crystal; space group; case; method; remark; result
amorphous oxide with a metal composition of In:Ga:Zn = 1:2:1; -; "O atom (bonded to 1 In and 2 Ga; 3.49 Å from the defect) at an O vacancy (charge 0; the missing O was bonded to 1 In, 1 Ga and 1 Zn; nearest metals Ga at 1.7 Å, Zn at 1.7 Å, In at 2.9 Å, Ga at 3.1 Å and Ga at 3.2 Å)"; LAK on r2SCAN geometries; "such values missed their lab check; a learned potential made the glass; includes a lasting rearrangement of the glass; the sign means little, as η is near 1"; quadrupole coupling C_Q of ¹⁷O -3.71 MHz
wurtzite InN; P63mc; Ti on In's site, charge +1, no free-carrier scattering, 1e20 defects/cm³, averaged over directions; HSE06 (partly with r2SCAN force constants) + T-matrix and Boltzmann transport; "the same calculation in r2SCAN missed its lab check on dopants that give free carriers; the defect's scattering is probably a little low; from a small supercell, whose images affect the defect strongly"; lattice thermal conductivity at 300 K (with only the defect's force-constant change) 90.6 W/(m K)
AlN; -; boron–carbon defect pair (B_Al–C_N), charge +2, spin 1/2, about Cs symmetry, nucleus: Al with 4 N at 1.86 to 2.02 Å, 3.13 Å from the atom with the most spin, mean of 2 alike; DD-PBE0 on HSE06 geometries; -; "quadrupole coupling eQVzz/h of ²⁷Al 7.63 MHz; net spin on the atom (in its Voronoi cell) 0.016 electrons"
α-Al2O3; R-3c; Tc on Al's site, charge +1, spin 3/2, about C3 symmetry, nucleus: Al with 6 O at 1.84 to 1.99 Å, 3.56 Å from the atom with the most spin, mean of 3 alike; PBEsol on HSE06 geometries; -; "quadrupole coupling eQVzz/h of ²⁷Al 2.58 MHz; net spin on the atom (in its Voronoi cell) 0.006 electrons"
OH-terminated α-cristobalite SiO₂(101) with 4.9 OH nm⁻² as single silanols; -; "reaction O-H* + InMe2(dmp) → O-InMe(dmp)* + CH4 (first ligand exchange; dmp = 3-dimethylaminopropyl), cell area 1.63 nm²"; r2SCAN+rVV10; this method missed its lab check on barriers; "activation barrier (from the adsorbed state) 0.65 eV; transition-state energy (relative to the separated reactants) -0.19 eV; reverse barrier (from the adsorbed products) 1.28 eV"
bixbyite Y₂O₃; -; calcium–zirconium defect pair (Ca_Y–Zr_Y), charge -1, spin 1/2, on the Y site with 6 O at a mean 2.28 Å and the Y site with 6 O at a mean 2.28 Å, about C1 symmetry, nucleus: Y with 6 O at 2.24 to 2.39 Å, 3.8 Å from the atom with the most spin; HSE06; "hardly checked against measurements for such a metal; the orbital term is left out, and may be large; the isotropic part lacks core polarization"; "principal ⁸⁹Y hyperfine value (smallest in size) -11.6 MHz; principal ⁸⁹Y hyperfine value (middle in size) -12.9 MHz; principal ⁸⁹Y hyperfine value (largest in size) -19.3 MHz"
HfF₄ bulk; C2/c; etch reaction HfF4(s) + 3 NH3(g) → HfF(NH2)3(g) + 3 HF(g); r2SCAN+rVV10; -; overall reaction energy per atom removed 6.41 eV
zinc-blende ZnS(110) with 1 ML of H₂S (one per surface Zn), one-third dissociated into SH and H; -; band of the S-H stretch of weakly hydrogen-bonded SH bonded to Zn (one mode per cell), 1.2 nm² surface cell; rev-vdW-DF2; -; harmonic wavenumber 2462 cm-1
amorphous oxide with a metal composition of In:Ga:Zn = 1:3:6; -; Zn atom (bonded to 4 O at 1.93 to 2.01 Å), no defects, quench #5; HSE06 on r2SCAN geometries; "such values missed their lab check; a learned potential made the glass"; quadrupole coupling C_Q of ⁶⁷Zn 13.5 MHz
As_Si substitution at a Si dangling bond backed by two C and one N, near the interface of nitridated SiO2 on 4H-SiC(11-20); -; distance 0.7 Å from interface 2 into 4H-SiC; HISS; "one site in one model; not checked against measurements"; passivation reaction energy (negative if exothermic) exchanging atoms with grey As and Si (Fermi level at mid-gap of 4H-SiC) 0.34 eV
hydroxylated HfO₂ (monoclinic) (-111), 2.3 terminal + 2.3 bridging OH/nm^2; -; reaction O-H* + NiCp2 → O-Ni(C5H5)* + CpH (first ligand exchange), 1.31 nm² supercell; rev-vdW-DF2//r2SCAN+rVV10; "r2SCAN+rVV10 missed its lab check on barriers; a higher saddle may lie on the way; a spin crossing wasn't calculated; the saddle may be that of another motion"; "activation barrier (from an intermediate) 1.06 eV; transition-state energy (relative to the separated reactants) 0.35 eV; reverse barrier (from an intermediate) 1.33 eV; overall barrier (largest rise from any state to a later one, desorption included) 1.06 eV"
GaN; -; lithium–beryllium defect pair (Li_Ga–Beᵢ), charge +1, spin 1/2, about Cs symmetry, nucleus: N with 1 Li at 1.93 Å and 3 Ga at 1.95 to 2.03 Å, with the most spin; HSE06; -; "isotropic ¹⁴N hyperfine coupling a 25.0 MHz; axial ¹⁴N hyperfine coupling b (A∥ = a + 2b) 35.7 MHz; quadrupole coupling eQVzz/h of ¹⁴N 4.41 MHz; field-gradient asymmetry η 0.09; net spin on the atom (in its Voronoi cell) 0.758 electrons; net s spin on the atom (in its PAW sphere) 0.019 electrons"
gaseous InI3; -; name: indium triiodide; binary-encounter-Bethe (BEB) theory on G0W0 levels//ωB97X-D3(BJ); not checked against measurements; "total electron-impact ionization cross section at 70 eV 19.9 Å²; total electron-impact ionization cross section at 100 eV 18.3 Å²; total electron-impact ionization cross section at 200 eV 13.6 Å²; total electron-impact ionization cross section at 500 eV 7.68 Å²; total electron-impact ionization cross section at 1000 eV 4.60 Å²"
C; Fd-3m; Mn on C's site, net spin 1 μB at charge 0 and 0 μB at charge -1; r2SCAN; this method missed its lab check; "transition level above valence band (0/-1) 2.57 eV; transition level below conduction band (0/-1) 1.79 eV"
substitutional N on an O site near the amorphous Al₂O₃/amorphous InGaZn₄O₇ interface; -; 2.3 Å from interface 1 in a-Al₂O₃, coordinated by 4 Al; r2SCAN; "one site in one model; a metastable level in HSE06; the glass itself may hold the carrier; the same calculation in HSE06 missed its lab check"; transition level above valence band of amorphous InGaZn4O7 (+1/0) 0.69 eV
tausonite (SrTiO₃); -; arsenic-on-oxygen substitution, Δμ_i = 0 for all elements, relative to the elemental phases; r2SCAN with HSE06 band edges; not checked against measurements; "formation energy with Fermi level in mid gap 5.30 eV; most stable charge with Fermi level in mid gap 5 e"
amorphous In-Zn-O with In:Zn = 1:3; -; "Zn atom (bonded to 4 O; 2.50 Å from the defect) at interstitial H (charge +1; as a hydroxyl; nearest metals Zn at 2.2 Å, Zn at 2.5 Å, In at 2.7 Å, In at 2.8 Å and Zn at 2.8 Å)"; r2SCAN; "not checked against measurements; a learned potential made the glass; without the cell's charged background, about 0.2 eV higher per unit of positive charge; with the core hole its sign may differ"; "initial-state Zn 1s binding-energy shift (relative to its element's mean in the defect-free film) -0.05 eV; initial-state Zn 1s binding-energy shift (relative to the same atom without the defect) 0.15 eV"
single Ir dopant replacing a host atom 2.2 Å under the Ti(0001) surface; -; -; BEEF-vdW on rescaled rev-vdW-DF2 geometries; "the same calculation in rev-vdW-DF2 missed its lab check on pure metals; magnetic, but relaxed without spin"; "substitution energy (Ir taken from solid Ir, Ti returned to solid Ti) -1.28 eV; segregation energy (from the like site 4.5 Å deep, negative if this site is favored) 0.07 eV"
bimolecular gas-phase abstraction step H + Ta(CH₃)₃Cl₂ → Ta(CH₂)(CH₃)₂Cl₂ + H₂; -; -; ωB97M-V//ωB97X-D3(BJ); -; "Eckart tunneling factor at the highest transition state (100 °C) 4.9; Eckart tunneling factor at the highest transition state (200 °C) 2.6; Eckart tunneling factor at the highest transition state (300 °C) 1.9; Eckart tunneling factor at the highest transition state (400 °C) 1.6"
clean (11-20) AlN; -; neutral Zn atom on Al's site, cell area 1.07 nm²; r2SCAN+rVV10; its k-points omit Γ, so the gap may be too wide; "highest occupied level of the slab (with Zn in the third atomic layer, relative to vacuum) -6.09 eV; lowest unoccupied level of the slab (with Zn in the third atomic layer, relative to vacuum) -5.78 eV; highest occupied level of the slab (with Zn in the fourth atomic layer, relative to vacuum) -5.79 eV; lowest unoccupied level of the slab (with Zn in the fourth atomic layer, relative to vacuum) -5.51 eV"
amorphous oxide with a metal composition of In:Ga:Zn = 1:1:4; -; "O atom (bonded to 1 In, 1 Ga and 2 Zn; 3.67 Å from the defect) at interstitial H (charge -1; as a hydroxyl; nearest metals Ga at 2.4 Å, Ga at 2.6 Å, Ga at 2.6 Å, Zn at 2.7 Å and Zn at 2.8 Å)"; r2SCAN; "such values missed their lab check; a learned potential made the glass; it may ionize in a larger cell; metals trap two of the electrons, and in HSE06 such forms are almost never as stable as charge +1; includes a lasting rearrangement of the glass"; "quadrupole coupling C_Q of ¹⁷O 1.76 MHz; field-gradient asymmetry η 0.61"
amorphous oxide with a metal composition of In:Ga:Zn = 10:1:1; -; O atom (neighbours In at 2.09 Å (which has 5 O), In at 2.22 Å (6 O), In at 2.24 Å (6 O), In at 2.25 Å (6 O)), defect-free, melt-quenched sample 5, broadened by 1 eV, energy scale aligned to the experimental peak of ZnO; LAK with a full core hole on r2SCAN geometries; "not checked against measurements; a learned potential made the glass"; "peak cross-section of the O K-edge absorption (1st of 2 peaks) 1.27 Mb; peak cross-section of the O K-edge absorption (2nd of 2 peaks) 0.81 Mb"
4H-SiC; P63mc; interstitial Ag, 4H polytype, charge +1, atom: Si with 4 C at 1.80 to 2.07 Å and 1 Ag at 2.26 Å, 2.3 Å from the defect; r2SCAN ΔSCF; "such values missed their lab check; the frozen core may make Si's shifts 10 to 20% too large"; "core-level Si 2p binding-energy shift (relative to the same site in the perfect crystal) 0.75 eV; core-level Si 2p binding-energy shift (relative to the mean over Si's sites in the perfect crystal) 0.77 eV; initial-state part of the Si 2p shift (relative to the same site in the perfect crystal) 0.91 eV; final-state (screening) part of the Si 2p shift (relative to the same site in the perfect crystal) -0.16 eV"
Ca-doped tetragonal (P42/nmc) ZrO₂ with Ca on 6.25% of cation sites and compensating vacancies on 3.12% of O sites; -; polar-phase (001) in-plane lattice, ε_∥ = +2%, this phase in its lowest-energy epitaxial orientation, single quasirandom Zr₃₀Ca₂O₆₂ supercell; PBEsol; "not checked against measurements; the tetragonal cell is distorted, and is tetragonal only on average"; "shortest edge of the pseudocubic cell 5.064 Å; middle edge of the pseudocubic cell 5.180 Å; longest edge of the pseudocubic cell 5.310 Å"
the gas-phase dissociative ionization e⁻ + NiMe2(cod) → NiMe2⁺ + cod + 2 e⁻; -; cod: 1,5-cyclooctadiene; ωB97M-V//ωB97X-D3(BJ); not checked against measurements; thermochemical threshold energy at 0 K 9.11 eV
clean Ru(0001); -; band of the antisymmetric C-H stretch of CH3 bonded to three Ru (2 modes per cell) at the reacting site after the step NMe2* → NMe* + CH3* (earlier: NMe2 is adsorbed alone), 1.0 nm² surface cell; r2SCAN+rVV10; the product may have lower forms; "mean length of the stretching bonds 1.116 Å; Cartesian force constant between the bond's two atoms (along the bond) 24.9 eV/Å²"
amorphous Ga-Zn-O with Ga:Zn = 2:1; -; "O atom (bonded to 2 Ga and 2 Zn; 3.94 Å from the defect) at an O vacancy holding one H (charge -1; as H on metal; the missing O was bonded to 3 Ga; nearest metals Ga at 1.5 Å, Ga at 2.0 Å, Zn at 2.7 Å, Ga at 2.8 Å and Zn at 3.4 Å)"; r2SCAN; "not checked against measurements; a learned potential made the glass; metals trap two of the electrons; without the cell's charged background, about 0.2 eV higher per unit of positive charge; with the core hole its sign may differ"; "initial-state O 1s binding-energy shift (relative to its element's mean in the defect-free film) 0.16 eV; initial-state O 1s binding-energy shift (relative to the same atom without the defect) -0.12 eV"
IrSi; Pnma; Fe migration by the vacancy mechanism, on Ir's site, paired with a vacancy of Ir, axes b < a < c, rich limits set by the pure elements or spontaneous vacancies, ignoring other compounds; optB86b-vdW on r2SCAN geometries; "the same calculation in r2SCAN missed its lab check; an upper bound; diffusion in real samples may be far faster"; "activation energy of diffusion with equilibrium vacancies (Ir-rich) 4.17 eV; activation energy of diffusion with equilibrium vacancies (Si-rich) 2.88 eV"
H interstitial near the amorphous HfO₂/amorphous In₂O₃ interface; -; amorphous In₂O₃ layer, 0.6 Å away from interface 1, bonded to 1 oxygen when the charge is +1, and to 2 hafnium and 1 indium when it is -1; r2SCAN; "one site in one model; a metastable level in HSE06; the same calculation in HSE06 missed its lab check"; transition level above valence band of amorphous In2O3 (0/-1) 0.56 eV
(001)-oriented polar orthorhombic Hf₀.₅Zr₀.₅O₂ (space group Pca2_1) between short-circuited titanium-terminated TiN(111) electrodes; -; 8 cation planes thick, ordered alloy, rock-salt TiN strained to fit the film, abrupt single-domain model, polarization counted from cubic fluorite, with Zr in place of all the outermost cations at its top interface, polarized toward the top interface; LDA on r2SCAN+rVV10 geometries; "the same calculation in HSE06 missed its lab check; a band edge may be pinned at the Fermi level; electrons in the film probably pin an interface's barrier"; "electron barrier (interface that the polarization points away from) 0.67 eV; electron barrier (interface that the polarization points toward) 0.31 eV; hole barrier (interface that the polarization points away from) 3.31 eV; hole barrier (interface that the polarization points toward) 3.67 eV"
bilayer of ZrSSe (Se-Zr-S from the bottom) on ZrSSe (S-Zr-Se from the bottom) sliding from AbC AbC to AbC BcA stacking; -; stacking notation starts at the bottom, capitals mark anions; rev-vdW-DF2; not checked against measurements; lattice constant (fixed at the lone layer's) 3.713 Å
wurtzite CdSe; -; rhodium-on-cadmium substitution, Δμ_i = 0 for all elements, relative to the elemental phases; r2SCAN+rVV10 with HSE06 band edges; not checked against measurements; "formation energy with Fermi level in mid gap 2.41 eV; most stable charge with Fermi level in mid gap 0.00 e"